Calculated properties

anatase titanium dioxide, Al-on-Ti substitution (Al_Ti), charge +1, spin 1, about Cs symmetry, nucleus: Ti with 6 O at 1.85 to 2.28 Å, 2.06 Å from the atom with the most spin by DD-PBE0 on HSE06 geometries (remark: a lower, rearranged state exists) -> A_iso(⁴⁷Ti) 2.71 MHz, anisotropic HFCC b(⁴⁷Ti) in A∥ = A_iso + 2b -0.09 MHz, e²qQ/h of ⁴⁷Ti 36.1 MHz, spin-up minus spin-down electron count in the atom's Voronoi cell -0.038 electrons